Calculated properties

According to DFT-HSE06, ordered Co$_{3}$Al$_{2.5}$Ga$_{1.5}$ (Pm) (Pm order with 50% unlike pairs) (remark: doubtful: it includes the strain energy of another functional's geometry) has an energy measured from that of the Pm ordering with an unlike-pair fraction of 75% of 1.174 meV per atom.
According to DFT-HSE06, CoGe$_{2}$Hf$_{2}$NiSi$_{2}$ (P1) (P1 order with 50% unlike pairs) (remark: doubtful: it includes the strain energy of another functional's geometry) has an energy measured from that of the Pm ordering with an unlike-pair fraction of 75% of 1.240 meV per atom.